Simulation summary

formula; case; functional; remark; result
InGaZnO4 (amorphous, low density, 5.53 g/cm³); "In atom (neighbours O at 2.10, 2.12, 2.14, 2.22, 2.36 and 2.46 Å; nearest metal Zn at 3.07 Å; 3.0 Å from the defect) at an O vacancy (charge +2; the missing O was bonded to 2 In and 1 Ga; nearest metals In at 2.5 Å, Ga at 3.0 Å, In at 3.0 Å, Zn at 3.1 Å and In at 3.3 Å)"; DFT (r2SCAN); "not checked against measurements; a learned potential made the glass; without the cell's charged background, about 0.2 eV higher per unit of positive charge; with the core hole its sign may differ"; "In 1s XPS binding energy shift (initial-state approximation) referenced to the mean of all In sites in the defect-free film 0.16 eV; defect-induced initial-state shift in the In 1s binding energy of the same atom 0.42 eV"
amorphous SiO2 bearing 4.1 OH groups per square nanometer; "surface O atom (bonded to 2 Si, and to Ti of the adsorbate; 0.8 Å below the adsorbate-free surface's top heavy atom) beside intact adsorbed Ti(OMe)4, areal coverage of 0.69 per square nanometer"; PBEsol ΔSCF on r2SCAN+rVV10 geometries; "its lab check passed, but had no case like this; one small patch, and a learned potential made the glass; the surface is metastable, as it has a lower form"; "O 1s XPS peak position on a binding-energy scale zeroed at the adsorbate-free surface's vacuum level and calibrated with one measured line 537.52 eV; oxygen 1s core-electron binding energy shift (ΔCEBE) from the same level in the substrate -0.64 eV"